crystal  system  functional  remark  principal value of the isotropic elastic dipole tensor, P (positive = expansive) [eV]
bcc W  zirconium at a substitutional site  RPBE  the same calculation in PBEsol missed its lab check  7.9